compound	space group	method	formation energy [eV per atom]
Cl3MoN	P-1	r²SCAN+rVV10	-0.9